Computed values

crystal  symmetry  system  method  result
GeSi₃C₃Sn  P3m1  +1.6% uniaxial strain along [11-20]  DFT (LDA)  density of states within about 0.2 eV of the Fermi energy 0.123 states/eV per atom
La₂CoCuSb₄  P4̄m2  -1.5% biaxial strain in the (001) plane  MACE-MPA-0 (machine-learned potential)  mean atomic volume 24.6 Å3/atom
boron phosphide (BP)  P6₃/mmc  -1% uniaxial strain along [1-100]  vdW-DF-cx  E_strained − E_unstrained 1.831 meV per atom; uniaxial normal stress (compression negative) -3.760 GPa
TaMo  Pm3̄m  +1.5% biaxial strain in the (111) plane, other dimensions held  DFT-PBE  lowest zone-centre optic mode frequency (negative when imaginary) 207.6 cm^-1